First-principles data

According to DFT (LDA), P substituting for S in Na4CaCS (P-6m2) (1 in 4) (remark: doubtful: it includes the strain energy of another functional's geometry) has an energy of substitution of 2.72 eV. According to DFT-PBE, an aluminum-on-germanium substitution in hafnium germanate (Cmmm) (on 1 of 4 sublattice sites) has an energy of substitution of -1.83 eV. At the DFT-PBEsol level, an oxygen-on-sulfur substitution (site 4 of 4) in aktashite (Cu6Hg3As4S12) (on 1 of 12 sublattice sites) shows an energy of substitution of -0.61 eV. According to PET-OMat-S (machine-learned potential), Pd substituting for Si in stishovite (SiO2) (P42/mnm) (1 in 8) has an energy of substitution of 7.45 eV. At the r2SCAN+D3(BJ) level, a copper-on-zinc substitution in SnZnTe2 (R3m) (on 1 of 7 sublattice sites) shows an energy of substitution of 0.94 eV. According to optB88-vdW, a boron-on-carbon substitution (site 3 of 3) in Hf6C5 (C2/m) (on 1 of 15 sublattice sites) (remark: doubtful: it includes the strain energy of another functional's geometry) has an energy of substitution of 1.36 eV. At the PET-OMAD-S (machine-learned potential) level, Si substituting for As (site 2 of 4) in GaAl5As6 (Pmm2) (1 in 12) shows an energy of substitution of 1.54 eV. At the DFT-PBE level, an antimony-on-germanium substitution in GeSi3C3Sn (P3m1) (on 1 of 4 sublattice sites) (remark: doubtful) shows an energy of substitution of 1.16 eV. According to DFT (LDA), a bismuth-on-tin substitution in SnGe7 (Pmm2) (on 1 of 4 sublattice sites) (remark: doubtful) has an energy of substitution of 0.77 eV. At the DFT-PBEsol level, a chromium-on-niobium substitution in TaNbC2 (P4/mmm) (on 1 of 8 sublattice sites) shows an energy of substitution of 1.94 eV. At the DFT-PBEsol level, a silicon-on-antimony substitution in SrHfSb2 (R-3m) (on 1 of 14 sublattice sites) shows an energy of substitution of 1.03 eV. According to PBE+D3(BJ), a bismuth-on-molybdenum substitution (site 1 of 4) in Mo4S5Se3 (P3m1) (on 1 of 12 sublattice sites) has an energy of substitution of 5.34 eV. At the LAK level, a tin-on-antimony substitution in titanium diantimonide (I4/mcm) (on 1 of 16 sublattice sites) (remark: doubtful: it includes the strain energy of another functional's geometry) shows an energy of substitution of 0.30 eV. According to DFT (r2SCAN), a sulfur-on-tellurium substitution in Sb3TeSe2 (P-3m1) (on 1 of 8 sublattice sites) (remark: doubtful: it includes the strain energy of another functional's geometry) has an energy of substitution of -0.02 eV. At the DFT (r2SCAN) level, Hg substituting for Y in YAlN2 (R-3m) (1 in 7) shows an energy of substitution of 6.49 eV. According to DFT-PBEsol, O substituting for Br in Sr2BN2Br (R-3m) (1 in 4) has an energy of substitution of 2.08 eV.